Simulation summary

Task: estimate the harmonic transition-state theory on rev-vdW-DF2 result for the reaction H2* → 2 H* on Rh(111) precovered with 2.5 (MeCp) per nm² (1.57 nm² cell) (remark: this method missed its lab check on clean surfaces' barriers; an adsorbed state may be short-lived; only a state on top of the layer, and a chemisorbed one may have been missed; it may split as it lands; no saddle, as the path falls straight to the products).
Answer: log10 of the forward rate constant in s⁻¹ at 200 °C 10.5, log10 of the forward rate constant in s⁻¹ at 300 °C 10.4 and log10 of the forward rate constant in s⁻¹ at 400 °C 10.4

Q: What does harmonic transition-state theory on RPBE//rev-vdW-DF2 give for the reaction Ir(Me-amd)(CO)2* → Ir(CO)2* + Me-amd* on Ir(111) precovered with 1.9 Me-amd per nm² (1.61 nm² cell, Me-amd: N,N'-dimethylacetamidinate) (remark: DFT didn't follow the whole path; may be too fast, as any rise to the separated fragments isn't counted; the reactant is unbound in this method, so this means little)?
A: The log10 of the forward rate constant in s⁻¹ at 200 °C is 13.0, the log10 of the forward rate constant in s⁻¹ at 300 °C is 13.1 and the log10 of the forward rate constant in s⁻¹ at 400 °C is 13.1.

Task: estimate the harmonic transition-state theory on r²SCAN+rVV10//rev-vdW-DF2 result for Ru(acac)3* → Ru(CH3C(O)CHC(CH2)O)(acac)2* + H* on NH-modified Ru(10-15) (NH coverage 5.9 nm⁻²) (1.69 nm² cell, acac: acetylacetonate) (remark: the same calculation in rev-vdW-DF2 missed its lab check on clean surfaces' barriers; the layer rearranges into a higher form than its reference, and a lower one may exist; the search may have missed a lower arrangement of the layer; may be too fast, as any rise to the separated fragments isn't counted).
Answer: log10 of the forward rate constant in s⁻¹ at 200 °C 9.3, log10 of the forward rate constant in s⁻¹ at 300 °C 9.8, log10 of the forward rate constant in s⁻¹ at 400 °C 10.2 and log₁₀ of the reaction probability per gas-surface collision at 300 °C, without blocking by the layer 0.0

Task: estimate the harmonic transition-state theory on RPBE//rev-vdW-DF2 result for the reaction CoCp(CO)2* → Co(CO)2* + (Cp)* on Si-terminated CoSi2(111) precovered with 3.4 (Cp) per nm² (slab cell with a surface area of 1.49 nm²) (remark: the barrier may be far too high, as the path may not begin at the reactant's lowest pose; the layer rearranges into a higher form than its reference, and a lower one may exist; the search may have missed a lower arrangement of the layer; DFT didn't follow the whole path; may be too fast, as any rise to the separated fragments isn't counted; the reactant is unbound in this method, so this means little).
Answer: log10 of the forward rate constant in s⁻¹ at 200 °C -17.5, log10 of the forward rate constant in s⁻¹ at 300 °C -12.3 and log10 of the forward rate constant in s⁻¹ at 400 °C -8.7

Q: What does harmonic transition-state theory on r²SCAN+rVV10//rev-vdW-DF2 give for BH2I* → BHI* + H* on Mo(111) (remark: the same calculation in rev-vdW-DF2 missed its lab check on barriers; the path may rise further; only an estimate, as no saddle converged; a reactant or product has no intact minimum; further bonds break past the saddle)?
A: The log10 of the forward rate constant in s⁻¹ at 200 °C is 12.2, the log10 of the forward rate constant in s⁻¹ at 300 °C is 12.2, the log10 of the forward rate constant in s⁻¹ at 400 °C is 12.3 and the log10 of the reaction probability per incident gas molecule at 300 °C is 0.0.

Task: estimate the harmonic transition-state theory on rev-vdW-DF2 result for the formation of Al(CH3)2* and Cl* from Al(CH3)2Cl* on the Al/Rh-terminated RhAl(110) slab with Al preadsorbed at an areal density of 15.8 nm⁻² (slab cell with a surface area of 1.01 nm²) (remark: this method missed its lab check on clean surfaces' barriers; the surface itself rearranges; may be too fast, as any rise to the separated fragments isn't counted).
Answer: log10 of the forward rate constant in s⁻¹ at 200 °C 10.5, log10 of the forward rate constant in s⁻¹ at 300 °C 11.0, log10 of the forward rate constant in s⁻¹ at 400 °C 11.3 and log10 of the reaction probability per incident gas molecule at 300 °C 0.0

Task: estimate the harmonic transition-state theory on r²SCAN+rVV10//rev-vdW-DF2 result for the reaction Hf(NH2)CpCl* → HfCp(NH)Cl* + H* on Hf/N-terminated HfN(100) (remark: the same calculation in rev-vdW-DF2 missed its lab check on barriers; the barrier may be too low, as DFT didn't follow the whole path).
Answer: log10 of the forward rate constant in s⁻¹ at 200 °C 4.1, log10 of the forward rate constant in s⁻¹ at 300 °C 5.7, log10 of the forward rate constant in s⁻¹ at 400 °C 6.8 and log10 of the backward rate constant in site⁻¹ s⁻¹ at 300 °C and unit coverages -0.6

Task: estimate the harmonic transition-state theory on r²SCAN+rVV10//rev-vdW-DF2 result for the reaction Ni(CH2CHCH2)(Cp)* → Ni(CH2CHCH2)* + (Cp)* on Ni/Si-terminated NiSi(111) precovered with 5.2 Cl per nm² (slab cell with a surface area of 1.16 nm²) (remark: the same calculation in rev-vdW-DF2 missed its lab check on clean surfaces' barriers; the saddle has no imaginary mode on a rigid slab; the layer rearranges into a higher form than its reference, and a lower one may exist; the search may have missed a lower arrangement of the layer; DFT didn't follow the whole path; may be too fast, as any rise to the separated fragments isn't counted).
Answer: log10 of the forward rate constant in s⁻¹ at 200 °C 5.3, log10 of the forward rate constant in s⁻¹ at 300 °C 6.2, log10 of the forward rate constant in s⁻¹ at 400 °C 6.9 and log₁₀ of the reaction probability per gas-surface collision at 300 °C, without blocking by the layer -4.8

Q: What does harmonic transition-state theory on rev-vdW-DF2 give for dissociative loss of acac from Al(acac)(CH3)* to Al(CH3)* and acac* on the Al-terminated Ni2Al3(10-11) face (acac: acetylacetonate) (remark: this method missed its lab check on barriers; the barrier may be too low, as DFT didn't follow the whole path; DFT didn't follow the whole path)?
A: The log10 of the forward rate constant in s⁻¹ at 200 °C is 3.1, the log10 of the forward rate constant in s⁻¹ at 300 °C is 4.9, the log10 of the forward rate constant in s⁻¹ at 400 °C is 6.3 and the log10 of the backward rate constant in site⁻¹ s⁻¹ at 300 °C and unit coverages is 6.3.

Task: estimate the harmonic transition-state theory on RPBE//rev-vdW-DF2 result for the reaction PF2* → PF* + F* on Al/Ru-terminated RuAl(110).
Answer: log10 of the forward rate constant in s⁻¹ at 200 °C 9.0, log10 of the forward rate constant in s⁻¹ at 300 °C 9.6, log10 of the forward rate constant in s⁻¹ at 400 °C 10.1 and log10 of the backward rate constant in site⁻¹ s⁻¹ at 300 °C and unit coverages 8.7

Task: estimate the harmonic transition-state theory on rev-vdW-DF2 result for the reaction Mo(CH3C(CH2)(CH3)N)((CH3)3CN)* → Mo((CH3)3CN)* + CH3C(CH2)(CH3)N* on Mo/Si-terminated tetragonal MoSi2(110) (remark: this method missed its lab check on barriers).
Answer: log10 of the forward rate constant in s⁻¹ at 200 °C -1.9, log10 of the forward rate constant in s⁻¹ at 300 °C 0.7, log10 of the forward rate constant in s⁻¹ at 400 °C 2.6 and log10 of the backward rate constant in site⁻¹ s⁻¹ at 300 °C and unit coverages 6.0

Task: estimate the harmonic transition-state theory on r²SCAN+rVV10//rev-vdW-DF2 result for the reaction Al(N(CH3)2)2* + ZrCpCl3* → Al(N(CH3)2)2Cl* + ZrCpCl2* on Al-terminated D023-ZrAl3(110) (remark: the same calculation in rev-vdW-DF2 missed its lab check on barriers).
Answer: lg(kf/s⁻¹) at 200 °C, site-normalised, unit coverages 7.8, lg(kf/s⁻¹) at 300 °C, site-normalised, unit coverages 8.6, lg(kf/s⁻¹) at 400 °C, site-normalised, unit coverages 9.1 and log10 of the backward rate constant in site⁻¹ s⁻¹ at 300 °C and unit coverages 3.5

Q: What does harmonic transition-state theory on rev-vdW-DF2 give for the reaction Si3H8* → SiH3SiH2SiH2* + H* on Ni-terminated δ-Ni2Si(100) (axes b < a < c) precovered with 5.7 Cl per nm² (slab cell with a surface area of 1.05 nm²) (remark: this method missed its lab check on clean surfaces' barriers; an adsorbed state may be short-lived; it may split as it lands)?
A: The log10 of the forward rate constant in s⁻¹ at 200 °C is 10.3, the log10 of the forward rate constant in s⁻¹ at 300 °C is 10.4 and the log10 of the forward rate constant in s⁻¹ at 400 °C is 10.5.

Q: What does harmonic transition-state theory on optB88-vdW//rev-vdW-DF2 give for the reaction SiOC(CH3)(CHC(CH3)(O))* → acac* + Si* on Sc/Si-terminated ScSi(010) (axes c < a < b) (acac: acetylacetonate) (remark: the same calculation in rev-vdW-DF2 missed its lab check on barriers)?
A: The log10 of the forward rate constant in s⁻¹ at 200 °C is 11.0, the log10 of the forward rate constant in s⁻¹ at 300 °C is 11.4, the log10 of the forward rate constant in s⁻¹ at 400 °C is 11.6 and the log10 of the backward rate constant in site⁻¹ s⁻¹ at 300 °C and unit coverages is 3.2.

Q: What does harmonic transition-state theory on optB88-vdW//rev-vdW-DF2 give for *COH → *CO + *H on NiAl(100) (Al-terminated) (remark: the same calculation in rev-vdW-DF2 missed its lab check on barriers; only an estimate, as no saddle converged)?
A: The log10 of the forward rate constant in s⁻¹ at 200 °C is 5.8, the log10 of the forward rate constant in s⁻¹ at 300 °C is 6.8, the log10 of the forward rate constant in s⁻¹ at 400 °C is 7.6 and the log10 of the backward rate constant in site⁻¹ s⁻¹ at 300 °C and unit coverages is -5.3.